Rb3USb3Se8 (R-3m) by r2SCAN+rVV10 -> mean Bader charge (Rb) 0.80 e, mean Bader charge (U) 1.96 e, mean Bader charge (Sb) 1.09 e, mean Bader charge (Se) -0.95 e